{"formula": "alpha-quartz SiO2", "sg": "P3221", "case": "interstitial Fe, net spin 3 μB at charge +1 and 4 μB at charge 0, in a metastable form at charge +1", "xc": "HSE06", "remark": "one vibration describes it poorly; from an extrapolated curve; such values missed their lab check", "dimensionless Huang–Rhys coupling constant S for the defect relaxing in charge state 0 from its charge +1 geometry": 110}
{"formula": "amorphous indium gallium zinc oxide with an atomic ratio of In:Ga:Zn = 5:1:6", "case": "In atom (bonded to 5 O; 3.74 Å from the defect) at an O vacancy (charge 0; the missing O was bonded to 1 In, 1 Ga and 1 Zn; nearest metals Zn at 1.5 Å, Ga at 1.7 Å, In at 2.7 Å, Zn at 3.2 Å and Zn at 3.4 Å)", "xc": "LAK on r²SCAN geometries", "remark": "such values missed their lab check, which had only other elements; a learned potential made the glass; it may ionize in a larger cell", "¹¹⁵In quadrupolar coupling constant C_Q [MHz]": -249}
{"formula": "[MoF₅(H₂O)]⁻ anion in water", "case": "octahedral, triplet", "xc": "B3LYP-D4/C-PCM with no outer waters", "min. bond length (Mo-F) [angstrom]": 1.940, "length of the longest molybdenum–fluorine bond [angstrom]": 1.978, "Mo–O_w bond distance [angstrom]": 2.196}
{"formula": "oxygen-vacancy–fluorine complex near the interface of an amorphous SiO₂ film on amorphous InGaZnO₄", "case": "5.6 Å into the amorphous SiO2 from interface 1", "xc": "HISS", "remark": "one site in one model; not checked against measurements", "E_b(F) at constant q = +1 (vs. free F atom, E_b > 0 means bound) [eV]": 7.08, "dissociation energy for release of a free F atom, E_F = E_VBM of a-InGaZnO₄ [eV]": 3.11, "dissociation energy for release of a free F atom, E_F at midgap of a-InGaZnO₄ [eV]": 4.89, "F binding energy with E_F at the conduction band edge of a-InGaZnO₄ (free-atom reference, positive = bound) [eV]": 6.67}
{"formula": "4H-CSi", "case": "arsenic-vacancy pair (As_Si–V_C), in its lowest form at each charge", "xc": "HSE06", "remark": "not checked against measurements", "(0/-1) CTL above the VBM [eV]": 2.42, "pressure derivative of the (0/-1) level position above the valence-band maximum [meV/GPa]": 0, "shift per unit pressure of the (0/-1) trap depth measured from the conduction band edge, E_C − E_T [meV/GPa]": 3}
{"formula": "WSi2", "sg": "I4/mmm", "case": "free-standing 1.95 nm thick (001) film, 15 atomic layers, both faces Si-terminated and cut 1.29 Å above the next W layer, 300 K, current along [110]", "xc": "r2SCAN", "remark": "not checked against measurements", "width-normalized ballistic conductance at ΔE_F = -0.2 eV [G₀/nm]": 8.78, "width-normalized ballistic conductance at ΔE_F = -0.1 eV [G₀/nm]": 6.22, "width-normalized ballistic conductance at ΔE_F = +0.1 eV [G₀/nm]": 6.23, "width-normalized ballistic conductance at ΔE_F = +0.2 eV [G₀/nm]": 7.75}
{"formula": "low-density a-InGaZnO₄ (ρ = 5.24 g/cm³)", "case": "Ga atom (bonded to 4 O; 2.82 Å from the defect) at an O vacancy holding one H (charge +1; as H on metal; the missing O was bonded to 1 In, 1 Ga and 1 Zn; nearest metals Zn at 1.8 Å, In at 2.0 Å, Ga at 2.8 Å, Zn at 3.0 Å and Zn at 3.3 Å)", "xc": "r2SCAN", "remark": "such values missed their lab check; a learned potential made the glass; the structure isn't a minimum in HSE06", "⁷¹Ga quadrupolar coupling constant C_Q [MHz]": 29.9, "asymmetry η_Q of the quadrupole coupling tensor": 0.37}
{"formula": "amorphous In-Ga oxide (In:Ga = 1:5)", "case": "In atom (bonded to 5 O at 2.05 to 2.32 Å), defect-free, quenched sample 1", "xc": "LAK on r²SCAN geometries", "remark": "such values missed their lab check, which had only other elements; a learned potential made the glass", "¹¹⁵In quadrupolar coupling constant C_Q [MHz]": -290}
{"formula": "the reaction BF* → B* + F* on Mo(110) precovered with 23.2 B per nm²", "case": "1.12 nm² cell", "xc": "harmonic transition-state theory on r²SCAN+rVV10//rev-vdW-DF2", "remark": "the same calculation in rev-vdW-DF2 missed its lab check on clean surfaces' barriers; the barrier may be too high, as the path starts above the reactants' lowest state", "log10 of the rate constant of the forward reaction in s⁻¹ at 200 °C": -4.0, "log10 of the rate constant of the forward reaction in s⁻¹ at 300 °C": -1.1, "log10 of the rate constant of the forward reaction in s⁻¹ at 400 °C": 0.9, "300 °C reverse rate constant per site at unit coverages, log10(k/s⁻¹)": -1.9}
{"formula": "ClF3 adsorbed on Si(100)-(2×1), with one Cl on each dimer atom", "case": "coverage 0.85 per nm², intact", "xc": "ωB97M-V//r²SCAN+rVV10", "remark": "not checked against measurements; at best metastable, as a reacted form is lower in r2SCAN+rVV10", "E_ads (negative for stable adsorption) [eV]": -0.22}
{"formula": "monoclinic HfO₂", "case": "yttrium-vacancy pair (Y_Hf–V_O), charge 0, spin 1/2, on the O site with 3 Hf at a mean 2.08 Å, about C1 symmetry, nucleus: Hf with 6 O at 2.04 to 2.23 Å, 3.45 Å from the atom with the most spin", "xc": "DD-PBE0 on HSE06 geometries", "spin density integrated over the atom's Voronoi cell [electrons]": 0.206}
{"formula": "α-MoSi₂", "case": "iridium substituting for molybdenum", "xc": "PBEsol", "remark": "not checked against measurements", "relaxation volume [Å^3]": -0.4, "strain derivative of the formation energy under tensile biaxial strain in the (001) plane [meV/%]": -37, "dE_f/dε (uniaxial stress ∥ [100], tensile ε > 0) [meV/%]": -14}